PBEsol predicts that B-doped layered hexagonal GaN (4.17% of cation sites, layers held flat) (zero stress, one Ga<sub>46</sub>B<sub>2</sub>N<sub>48</sub> special quasirandom structure (SQS)) (remark: not checked against measurements) has a relative energy (wurtzite phase = 0) of 453.5 meV per formula unit. LDA predicts that Al<sub>0.67</sub>Sc<sub>0.33</sub>N in the flat-layer P6_3/mmc-type hexagonal structure (planarity imposed), cation sites 18.8% occupied by Ge and 6.25% vacant for charge neutrality (zero stress, one Al<sub>20</sub>Sc<sub>16</sub>Ge<sub>9</sub>N<sub>48</sub> special quasirandom structure (SQS)) (remark: not checked against measurements) has a relative energy (wurtzite phase = 0) of 83.2 meV per formula unit. HSE06 on r2SCAN+rVV10 geometries predicts that Sr/Ti co-substituted GaN in the layered hexagonal phase, kept flat, with cation-site fractions of 12.5% and 12.5%, respectively (zero stress, one Ga<sub>36</sub>Sr<sub>6</sub>Ti<sub>6</sub>N<sub>48</sub> special quasirandom structure (SQS)) (remark: not checked against measurements) has a relative energy (wurtzite phase = 0) of 359.5 meV per formula unit. r2SCAN+rVV10 predicts that NaCl-type Ga<sub>0.75</sub>Sc<sub>0.25</sub>N with Y substituting 8.33% of the cations (zero stress, one Ga<sub>32</sub>Sc<sub>12</sub>Y<sub>4</sub>N<sub>48</sub> special quasirandom structure (SQS)) (remark: this method missed its lab check) has a relative energy (wurtzite phase = 0) of 391.1 meV per formula unit. LDA predicts that zinc blende Al0.67Sc0.33N with Lu on 16.7% of the cation sites (stress-free, one quasi-random Al24Sc16Lu8N48 cell) (remark: not checked against measurements) has a relative energy (wurtzite phase = 0) of 154.7 meV per formula unit. r2SCAN+rVV10 predicts that (Zn, Ti)-codoped AlN in the rocksalt structure (25% and 25% of cation sites, respectively) (zero stress, one Al<sub>24</sub>Zn<sub>12</sub>Ti<sub>12</sub>N<sub>48</sub> special quasirandom structure (SQS)) (remark: this method missed its lab check) has a relative energy (wurtzite phase = 0) of 211.5 meV per formula unit. LDA gives GaN in the flat-layer P6_3/mmc-type hexagonal structure (planarity imposed), cation sites 6.25% occupied by Hf and 2.08% vacant for charge neutrality (zero stress, one Ga<sub>44</sub>Hf<sub>3</sub>N<sub>48</sub> special quasirandom structure (SQS)) (remark: not checked against measurements) a relative energy (wurtzite phase = 0) of 375.8 meV per formula unit. LDA gives Zn/Ta co-substituted AlN in the layered hexagonal phase, kept flat, with cation-site fractions of 16.7% and 8.33%, respectively (zero stress, one Al<sub>36</sub>Zn<sub>8</sub>Ta<sub>4</sub>N<sub>48</sub> special quasirandom structure (SQS)) (remark: not checked against measurements) a relative energy (wurtzite phase = 0) of 169.6 meV per formula unit. r2SCAN+rVV10 gives In-substituted AlN in the zinc blende structure, with an In cation site fraction of 33.3% (zero stress, one Al<sub>32</sub>In<sub>16</sub>N<sub>48</sub> special quasirandom structure (SQS)) (remark: not checked against measurements) a relative energy (wurtzite phase = 0) of 18.7 meV per formula unit. PBEsol gives zinc blende AlN with Mg on 16.7% of the cation sites and Si on 16.7% of the cation sites (stress-free, one quasi-random Al32Mg8Si8N48 cell) (remark: not checked against measurements) a relative energy (wurtzite phase = 0) of 22.4 meV per formula unit. LDA gives (Zn, Si)-codoped AlN in the rocksalt structure (8.33% and 8.33% of cation sites, respectively) (zero stress, one Al<sub>40</sub>Zn<sub>4</sub>Si<sub>4</sub>N<sub>48</sub> special quasirandom structure (SQS)) (remark: the same calculation in r2SCAN+rVV10 missed its lab check) a relative energy (wurtzite phase = 0) of 275.4 meV per formula unit. r2SCAN+rVV10 gives Al<sub>0.75</sub>Sc<sub>0.25</sub>N:Ca (layered hexagonal, planarity enforced, Ca = 18.8% of cations, compensating V_N = 6.25% of N sites) (zero stress, one Al<sub>27</sub>Sc<sub>12</sub>Ca<sub>9</sub>N<sub>45</sub> special quasirandom structure (SQS)) (remark: not checked against measurements) a relative energy (wurtzite phase = 0) of 26.2 meV per formula unit.